Simulation summary

According to r²SCAN+rVV10, tetragonal (P42/nmc) ZrO2 with Lu on 6.25% of the cation sites and compensating vacancies on 1.56% of the O sites (clamped to the polar phase's (111) plane at -2% biaxial strain, in its own lowest orientation, one quasi-random Zr30Lu2O63 cell) (remark: not checked against measurements) has a pseudocubic lattice parameter, shortest axis of 5.072 Å, an intermediate pseudo-cubic cell parameter of 5.080 Å and a largest pseudocubic lattice parameter of 5.185 Å.
At the DFT (LDA) level, P42/nmc-phase Hf0.5Zr0.5O2 with 6.25% Ge cation substitution and uncompensated vacancies on 1.56% of the O sites (zero external stress, random alloy modelled by one Hf15Zr15Ge2O63 SQS) (remark: not checked against measurements; the tetragonal cell is distorted, and is tetragonal only on average) shows a pseudocubic lattice parameter, shortest axis of 5.015 Å, an intermediate pseudo-cubic cell parameter of 5.017 Å and a largest pseudocubic lattice parameter of 5.111 Å.
According to r²SCAN+rVV10, t-phase Hf0.5Zr0.5O2 (P42/nmc) with 6.25% Ga (cation-site basis) and 1.56% compensating O vacancies (O-site basis) (lattice-matched to the polar phase's (111) plane under -2% biaxial strain, own minimum-energy orientation, cation disorder from a single Hf15Zr15Ga2O63 SQS) (remark: not checked against measurements; the tetragonal cell is distorted, and is tetragonal only on average) has a pseudocubic lattice parameter, shortest axis of 5.063 Å, an intermediate pseudo-cubic cell parameter of 5.079 Å and a largest pseudocubic lattice parameter of 5.176 Å.
According to DFT (LDA), polar orthorhombic Hf0.5Zr0.5O2 (space group 29) with cation-site Gd at 6.25% and compensating O vacancies on 1.56% of the O sublattice (lattice-matched to the polar phase's (001) plane under -3% biaxial strain, own minimum-energy orientation, cation disorder from a single Hf15Zr15Gd2O63 SQS) (remark: not checked against measurements) has a pseudocubic lattice parameter, shortest axis of 4.865 Å, an intermediate pseudo-cubic cell parameter of 5.056 Å and a largest pseudocubic lattice parameter of 5.277 Å.
According to DFT (LDA), La:HfO2, monoclinic P21/c, with La on 6.25% of cation sites, compensating V_O on 1.56% and uncompensated V_O on 3.12% of O sites (zero external stress, random alloy modelled by one Hf30La2O61 SQS) (remark: not checked against measurements) has a pseudocubic lattice parameter, shortest axis of 5.050 Å, an intermediate pseudo-cubic cell parameter of 5.170 Å and a largest pseudocubic lattice parameter of 5.204 Å.
At the DFT (LDA) level, P21/c-phase ZrO2 with 3.12% of the cation sites taken by Nb and 1.56% of the anion sites taken by N (zero external stress, random alloy modelled by one Zr31NbO63N SQS) (remark: not checked against measurements) shows a pseudocubic lattice parameter, shortest axis of 5.082 Å, an intermediate pseudo-cubic cell parameter of 5.174 Å and a largest pseudocubic lattice parameter of 5.243 Å.
According to DFT-r2SCAN, monoclinic P21/c HfO2 with 12.5% cation-site Sc doping and 3.12% of O sites vacant for charge compensation (zero external stress, random alloy modelled by one Hf28Sc4O62 SQS) (remark: not checked against measurements) has a pseudocubic lattice parameter, shortest axis of 5.132 Å, an intermediate pseudo-cubic cell parameter of 5.164 Å and a largest pseudocubic lattice parameter of 5.291 Å.
According to DFT-r2SCAN, Nb-substituted Hf0.5Zr0.5O2 in the antipolar orthorhombic Pbca structure with 12.5% dopant and 3.12% compensating vacancies, both on the cation sublattice (zero external stress, random alloy modelled by one Zr14Hf13Nb4O64 SQS) (remark: not checked against measurements) has a pseudocubic lattice parameter, shortest axis of 5.000 Å, an intermediate pseudo-cubic cell parameter of 5.070 Å and a largest pseudocubic lattice parameter of 5.241 Å.